Computed values

Compound & Symmetry & System & Method & Remark & Result & measured \\
\hline
Hf$_{2}$SSe$_{3}$ & P2$_{1}$/m & - & LDA & - & hole effective mass (harmonic mean over directions) 0.250 m_e & - \\
CdAl$_{4}$AsP$_{3}$S & Pm & - & GGA-PBEsol & - & hole effective mass (harmonic mean over directions) 0.389 m_e; median of the optical transition energies 4.670 eV; ΔE$_{mix}$ vs. R3m CdAl$_{4}$P$_{4}$S and R3m CdAl$_{4}$As$_{4}$S 2.279 meV per atom & - \\
Cd$_{4}$HgSeTe$_{4}$ & P1 & - & GGA-PBEsol & doubtful: the gap is so narrow that the bands may be inverted & hole effective mass (harmonic mean over directions) 0.075 m_e & - \\
Bi$_{2}$Sb$_{4}$S$_{3}$Te$_{6}$ & Cm & sheet, 2 layers & rVV10 & - & hole effective mass (harmonic mean over directions) 0.365 m_e & - \\
barium strontium vanadium oxide Ba$_{2}$SrV$_{2}$O$_{8}$ & R-3m & - & r²SCAN & - & hole effective mass (harmonic mean over directions) 2.549 m_e; ΔE$_{mix}$ vs. R-3m Ba$_{3}$V$_{2}$O$_{8}$ and R-3m Sr$_{3}$V$_{2}$O$_{8}$ 15.59 meV per atom & - \\
RbKGe2H6 & Pm & - & r²SCAN & - & hole effective mass (harmonic mean over directions) 1.127 m_e; shear modulus (VRH average) 7.48 GPa; E$_{VRH}$ 18.66 GPa; ΔE$_{mix}$ vs. P21/m KGeH$_{3}$ and P21/m RbGeH$_{3}$ 2.270 meV per atom; Poisson's ratio (Voigt–Reuss–Hill average) 0.247; longitudinal sound velocity v$_{l}$ (polycrystalline) 2.950 km s⁻¹ & - \\
Na$_{2}$ZrCl$_{6}$ (sodium hexachlorozirconate) & R-3 & sheet, 2 layers & r²SCAN+D3(BJ)-ATM & - & hole effective mass (harmonic mean over directions) 5.127 m_e & - \\
CdMg2ZnTe4 & Pmm2 & - & mTASK & - & hole effective mass (harmonic mean over directions) 0.407 m_e & - \\
ZnCdSi$_{2}$As$_{4}$ & I-4 & - & LMBJ & - & hole effective mass (harmonic mean over directions) 0.273 m_e & - \\
Fr$_{2}$Sb$_{2}$As & Fmmm & - & GGA-PBEsol & doubtful: the gap is so narrow that the bands may be inverted & hole effective mass (harmonic mean over directions) 0.391 m_e & - \\
Al$_{5}$P$_{2}$Sb$_{3}$ & I-4m2 & - & r²SCAN & - & hole effective mass (harmonic mean over directions) 0.253 m_e & - \\
Li3Lu3Se5S & Cm & - & r²SCAN & - & hole effective mass (harmonic mean over directions) 0.702 m_e; shear modulus (VRH average) 30.43 GPa; E$_{VRH}$ 75.15 GPa; ΔE$_{mix}$ vs. R-3m LiLuS$_{2}$ and R-3m LiLuSe$_{2}$ 3.460 meV per atom; Poisson's ratio (Voigt–Reuss–Hill average) 0.235; longitudinal sound velocity v$_{l}$ (polycrystalline) 3.763 km s⁻¹ & - \\
KNbO$_{3}$ (potassium niobate) & Amm2 & - & HSEsol & doubtful & hole effective mass (harmonic mean over directions) 1.516 m_e & - \\
strontium lead selenide SrPb$_{2}$Se$_{3}$ & Immm & - & mBEEF & - & hole effective mass (harmonic mean over directions) 0.261 m_e & - \\
Bi$_{2}$Te$_{3}$ (bismuth telluride) & Pnma & - & r²SCAN+rVV10 & - & hole effective mass (harmonic mean over directions) 0.315 m_e & Bi2Te3 (R-3m): hole mass 0.21 m_e (300 K) \\
beryllium mercury sulfide BeHg$_{2}$S$_{3}$ & Cmc2$_{1}$ & - & r²SCAN & - & hole effective mass (harmonic mean over directions) 0.354 m_e; shear modulus (VRH average) 25.72 GPa; E$_{VRH}$ 68.72 GPa; Poisson's ratio (Voigt–Reuss–Hill average) 0.336; longitudinal sound velocity v$_{l}$ (polycrystalline) 3.983 km s⁻¹; aggregate shear-wave velocity V$_{S}$ 1.980 km s⁻¹ & - \\
AlGa3S4F4 & P3m1 & - & PBEsol+D3(BJ) & - & hole effective mass (harmonic mean over directions) 1.851 m_e & - \\
W$_{2}$S$_{3}$Te & C2/m & - & LDA & - & hole effective mass (harmonic mean over directions) 0.747 m_e & - \\
ScHfTaO6 & P42nm & - & MS0 & - & hole effective mass (harmonic mean over directions) 2.064 m_e & - \\
Bi$_{3}$SbGa$_{2}$Te$_{9}$ & Cm & - & r²SCAN & - & hole effective mass (harmonic mean over directions) 0.381 m_e & - \\
SrCdAsI & R-3m & sheet, 2 layers & optB88-vdW & - & hole effective mass (harmonic mean over directions) 0.222 m_e & - \\
rubidium palladium oxide Rb$_{2}$PdO$_{2}$ & Cmc2$_{1}$ & - & r²SCAN+D3(BJ) & - & hole effective mass (harmonic mean over directions) 2.229 m_e & - \\
BeMg$_{2}$SeS$_{2}$ & Cm & - & AM05 & - & hole effective mass (harmonic mean over directions) 0.652 m_e & - \\
zirconium palladium platinum arsenide Zr$_{3}$PdPt$_{3}$As$_{4}$ & Cm & - & GGA-PBEsol & - & hole effective mass (harmonic mean over directions) 0.329 m_e; ΔE$_{mix}$ vs. I-42m Zr$_{3}$Pt$_{4}$As$_{4}$ and I-42m Zr$_{3}$Pd$_{4}$As$_{4}$ -0.231 meV per atom & - \\